clean m-HfO₂(-111), surface Hf atom (bonded to 6 O, and to Cl of the adsorbate; 0.9 Å below the adsorbate-free surface's top heavy atom; one of 2 alike) beside intact adsorbed SiCl4, adsorbed at a surface density of 0.76 × 10¹⁴ per cm² by HSE06 ΔSCF on r²SCAN+rVV10 geometries (remark: its lab check passed, but had no case like this; at best metastable, as a reacted form is lower; less sure for a transition metal in a compound) → Hf 4f7/2 chemical shift referenced to the substrate's own Hf 4f7/2 line 0.17 eV